DFT results

| Compound | Space group | Case | Functional | Calculated energy band gap [eV] |
|---|---|---|---|---|
| trigonal S₇SeSn₂Ta₂ | P3m1, no. 156 | +3% shear deformation between [11-20] and [1-100] | r²SCAN+rVV10 | 0.00 |
| monoclinic HNaSn | P2₁/m, no. 11 | - | BEEF-vdW | 0.00 |